1. Na₅GdMo₄O₁₆ in I4₁/a: HSE06 calculated least direct gap 5.41 eV
2. alpha-In(IO₃)₃: HSE06 calculated least direct gap 5.03 eV, calculated band gap with spin-orbit coupling 4.97 eV, calculated least direct gap with spin-orbit coupling 4.97 eV
3. KBa₂BiO₅ in Immm: HSE06 calculated least direct gap 2.97 eV, calculated band gap with spin-orbit coupling 2.97 eV, calculated least direct gap with spin-orbit coupling 3.01 eV
4. Rb₂BiMoO₄(PO₄) in Ibca: HSE06 calculated least direct gap 4.91 eV, calculated band gap with spin-orbit coupling 4.42 eV, calculated least direct gap with spin-orbit coupling 4.56 eV
5. Ag₃(PO₄)₂ in P1̄: HSE06 calculated least direct gap 1.14 eV
6. Cd₅TeS₄ in P3m1: HSE06 calculated least direct gap 0.56 eV, calculated band gap with spin-orbit coupling 0.25 eV, calculated least direct gap with spin-orbit coupling 0.25 eV; vs observed: CdS0.8Te0.2 (alloy, wurtzite, P63mc): optical gap = 2.0 eV (film, direct allowed transition, optical transmission)
7. Na₂LaPuO₆ in P2₁/c: r²SCAN calculated least direct gap 2.14 eV, calculated band gap with spin-orbit coupling 1.59 eV
8. Mg₂CdTe₃ in Cc: HSE06 calculated least direct gap 2.71 eV, calculated band gap with spin-orbit coupling 2.42 eV, calculated least direct gap with spin-orbit coupling 2.42 eV
9. Sn₄SF₆ in Cmc2₁: HSE06 calculated least direct gap 3.18 eV, calculated band gap with spin-orbit coupling 3.10 eV, calculated least direct gap with spin-orbit coupling 3.10 eV
10. Na₃Ac₂USe₆ in C2/m: HSE06 calculated least direct gap 1.11 eV
11. C₆H₇N₃O in C2/c: HSE06 calculated least direct gap 3.72 eV, calculated band gap with spin-orbit coupling 3.63 eV
12. InAlS₃ in Cmc2₁: HSE06 calculated least direct gap 3.11 eV, calculated band gap with spin-orbit coupling 3.01 eV
13. KMgNiAtO₆ in P312: r2SCAN+U calculated least direct gap 1.42 eV, calculated band gap with spin-orbit coupling 1.45 eV
14. Tl₃Pr₂NdTe₆ in C2/m: HSE06 (remark: 4f levels left out) calculated least direct gap 1.81 eV, calculated band gap with spin-orbit coupling 0.83 eV, calculated least direct gap with spin-orbit coupling 1.64 eV
15. Na₃WF₇ in Cm: HSE06 calculated least direct gap 3.78 eV
16. RbTlCr₂O₈ in P3̄: HSE06 calculated least direct gap 3.59 eV, calculated band gap with spin-orbit coupling 3.46 eV, calculated least direct gap with spin-orbit coupling 3.58 eV
17. RbBa₂Mn₂F₁₁ in I4/mmm: HSE06 calculated least direct gap 3.75 eV
18. Tl₃Cd₂MnF₉ in P3̄m1: r2SCAN+U calculated least direct gap 2.66 eV, calculated band gap with spin-orbit coupling 2.40 eV
19. CsNaHfBr₆ in P3̄1c: HSE06 calculated least direct gap 4.72 eV, calculated band gap with spin-orbit coupling 4.56 eV, calculated least direct gap with spin-orbit coupling 4.56 eV
20. Rb₂Gd₂TeS₃ in P3m1: HSE06 calculated least direct gap 1.77 eV, calculated band gap with spin-orbit coupling 1.55 eV
21. LiTaOsSi in F4̄3m: HSE06 calculated least direct gap 2.32 eV, calculated band gap with spin-orbit coupling 0.97 eV, calculated least direct gap with spin-orbit coupling 2.08 eV
22. CsAsPo₂ in R3̄m: r2SCAN+rVV10 calculated least direct gap 0.50 eV, calculated band gap with spin-orbit coupling 0.00 eV
23. Ga₂Se₃ in I4₁md: HSE06 calculated least direct gap 2.81 eV, calculated band gap with spin-orbit coupling 2.71 eV; vs observed: Ga2Se3 (phase not stated): band gap = 2.0 eV; Ga2Se3 (α, sphalerite, F-43m): smallest direct gap = 2.1 eV
24. Na₃Pb₂NpS₆ in C2/m: HSE06 calculated least direct gap 1.31 eV
25. KC₃O₄N₃ in C2/m: r²SCAN calculated least direct gap 1.38 eV
26. Ba₂DyBiO₆ in Fm3̄m: HSE06 (remark: 4f levels left out) calculated least direct gap 3.77 eV, calculated band gap with spin-orbit coupling 3.79 eV, calculated least direct gap with spin-orbit coupling 3.79 eV
27. Na₃NdTb₂S₆ in C2/m: HSE06 (remark: 4f levels left out) calculated least direct gap 3.48 eV
28. Sr2CuF6 in Cmce: HSE06 calculated least direct gap 5.94 eV
29. C₁₂H₂₀N₂OSi in P2₁: HSE06 calculated least direct gap 4.72 eV, calculated band gap with spin-orbit coupling 4.68 eV
30. PbFePtO6 in P-3: HSE06 calculated least direct gap 1.38 eV
31. BaCoTe2O8 in C2/m: HSE06 calculated least direct gap 2.53 eV, calculated band gap with spin-orbit coupling 2.53 eV
32. C₆H₄S₄ in P2₁/c: HSE06 calculated least direct gap 2.16 eV, calculated band gap with spin-orbit coupling 2.16 eV